First-principles data

formula & space group & system & theory & adsorption energy of H by RPBE [eV] \\
\hline
niobium indium carbide MAX phase (0001) & P6$_{3}$/mmc & slab: large & RPBE & -1.02 \\